Computed values

crystal	symmetry	system	functional	largest local magnetic moment (spin contribution) [μ_B]	measured
α-MnMoO4-type chromium(III) vanadate	-	-	PBE0	2.825	CrVO4 (Cmcm): ordered moment 2.1 μB (for Cr, 4.2 K)
monoclinic ferric niobate	P2/c, #13	biaxially strained by +2% in the (001) plane	LDA+U	4.207	-
orthorhombic YbFeO3	Pnma	-	HSE06 hybrid DFT	3.964	-
manganese(II) carbodiimide	R-3m, #166	-	MN15-L	4.570	-